Computed values

At the DFT-LDA level, BaCoAuP(100) (space group P4/nmm, #129) (t<sub>film</sub> = 3.8 Å) shows a calculated band gap of 0.0 eV. At the HSE06 hybrid DFT level, SrCaZnS<sub>3</sub> (space group Cmcm, #63) shows a calculated band gap of 3.5 eV. According to r2SCAN meta-GGA, Pb at the Li position (PbLi) in LiAg<sub>3</sub>Br<sub>4</sub> (space group I-42m, #121) (1 out of 4) has an a-axis lattice constant of 5.955 Å, a cell length c of 13.17 Å, an average bond length at the dopant site (4 nearest neighbors) of 3.003 Å and a ΔV/V (per-atom volumes) of 1.149 %. According to GAM, the (10-10) surface of RhCu5 (space group R32) (7.6 Å film) has a calculated band gap of 0.0 eV. According to rMS-RPBEl, LaTlSSe(11-20) (space group R3m, #160) (t<sub>film</sub> = 4.3 Å) has a calculated band gap of 2.8 eV. At the DFT (PBEsol) level, Co at the Te position (CoTe) (site 2 of 5) in Ga<sub>7</sub>Te<sub>10</sub> (space group R32, #155) (1 out of 20) shows a net spin magnetization integrated over the cell of 1 Bohr magnetons and a maximum site-projected spin moment of 0.825 Bohr magnetons. According to MS-B86bl, IrCo<sub>6</sub>Pt (space group Pmmm, #47) has a mean density of states in a window of roughly ±0.4 eV centred on E<sub>F</sub> of 0.925 states/eV per atom, a near-E<sub>F</sub> spin polarization of -42.14 % and a maximum site-projected spin moment of 1.903 Bohr magnetons. At the DFT (PBEsol) level, MgPb7Se7S (space group Cm) shows a direction-averaged hole mass m<sub>h</sub> (harmonic mean) of 0.236 m_e and a ΔH<sub>mix</sub> relative to MgPb<sub>7</sub>Se<sub>8</sub> (C2/m) and MgPb<sub>7</sub>S<sub>8</sub> (C2/m) of 2.875 meV atom⁻¹. According to r²SCAN+SOC, LaAu2GaSi (space group P4/nmm) has a mean density of states in a window of roughly ±0.4 eV centred on E<sub>F</sub> of 0.353 states/eV per atom. At the HSE06 hybrid DFT level, a (101) film of Ti<sub>4</sub>SiBi<sub>2</sub> (thickness ≈ 9 Å, indices referred to the ordered cell, Zr substituted for the outermost Ti) shows a calculated band gap of 0.0 eV. At the vdW-DF-C09 level, TiMo<sub>3</sub>Se<sub>2</sub>Te<sub>6</sub> (space group P3m1, #156) shows a mean density of states in a window of roughly ±0.4 eV centred on E<sub>F</sub> of 0.278 states/eV per atom. At the AM05 level, Li at the Zn position (LiZn) in La<sub>3</sub>Zn<sub>2</sub>Ga (space group P4/mmm, #123) (1 out of 8) shows a mean density of states in a window of roughly ±0.4 eV centred on E<sub>F</sub> of 0.939 states/eV per atom. At the HSE06 hybrid DFT level, RhPtGe<sub>2</sub>(010) (space group Pmn2<sub>1</sub>, #31) (t<sub>film</sub> = 11.1 Å) (remark: doubtful: it includes the strain energy of another functional's geometry) shows a specific surface energy of 2.2 J m-2. At the HSE06 hybrid DFT level, AgCuF<sub>6</sub>(10-10) (space group R-3, #148) (t<sub>film</sub> = 6.1 Å) shows a VBM depth below vacuum of 10.0 eV. According to r²SCAN+SOC, the (100) surface of LaCu2P2 (space group I4/mmm) (3.9 Å film) (remark: doubtful) has a workfunction of 3.7 eV. According to PET-OMat-S (machine-learned potential), Sc<sub>4</sub>CoNi<sub>3</sub> (space group P4/mmm, #123) has a formation energy from the elements of -0.5 eV/atom. At the HSE06 hybrid DFT level, a neutral Fe antisite on the In site (FeIn) in Fe<sub>6</sub>ZnInN<sub>2</sub> (space group Fm-3m, #225) (supercell of 40 atoms) shows a mean density of states in a window of roughly ±0.4 eV centred on E<sub>F</sub> of 0.233 states/eV per atom, a near-E<sub>F</sub> spin polarization of -60.10 %, a net spin magnetization integrated over the cell of 60.88 Bohr magnetons and a maximum site-projected spin moment of 3.162 Bohr magnetons. According to vdW-DF2, Cd substituting for Ag in phi-AgIn2 (space group I4/mcm) (25% Cd) has a mean density of states in a window of roughly ±0.4 eV centred on E<sub>F</sub> of 0.501 states/eV per atom. According to DFT (PBEsol), the neutral Rh vacancy (VRh) in RhPtGa<sub>4</sub> (space group P4/mmm, #123) (48-atom cell, chemical potentials of the pure elements) (remark: doubtful) has a formation enthalpy of 1.5 eV. According to TM, Al at the Mg position (AlMg) in Mg<sub>3</sub>Zr<sub>4</sub> (space group P6<sub>3</sub>/m, #176) (1 out of 12) (remark: doubtful: it includes the strain energy of another functional's geometry) has a substitutional energy of -0.6 eV. According to DFT (PBEsol), a neutral single vacancy (VIr) (site 1 of 2) in Ir (space group C2/m, #12) (27-atom cell, chemical potentials of the pure elements) has a formation enthalpy of 2.0 eV. At the LAK level, Al<sub>2</sub>PSb(110) (space group Pmc2<sub>1</sub>, #26) (t<sub>film</sub> = 10.6 Å) shows a VBM depth below vacuum of 5.5 eV. According to PET-OMat-S (machine-learned potential), Cs<sub>2</sub>MgFeH<sub>6</sub> (space group P-3m1, #164) has a G<sub>H</sub> of 8.04 GPa, a Young's modulus E in the Hill approximation of 21.12 GPa, an elastic constant C<sub>11</sub> of 38.64 GPa, an elastic constant C<sub>12</sub> of 12.33 GPa, an elastic constant C<sub>13</sub> of -6.89 GPa and an elastic constant C<sub>33</sub> of 102.7 GPa. According to r²SCAN+SOC, the (110) surface of LaZnSi (space group I41md) (4.5 Å film) has a mean density of states in a window of roughly ±0.2 eV centred on E<sub>F</sub> of 0.608 states/eV per atom.